DFT results

formula  method  remark  migration barrier in the easiest direction minus the bulk's, plus the segregation energy [eV]
diffusion of the Si self-interstitial along the (103)[010] symmetric tilt grain boundary in C11b MoSi2  RPBE  not checked against measurements  -0.20
diffusion of self-interstitial Al in the plane of the Σ3 (112)/[1-10] symmetric tilt GB in RhAl (CsCl prototype)  PBEsol  not checked against measurements; a path might leave an antisite behind  -2.32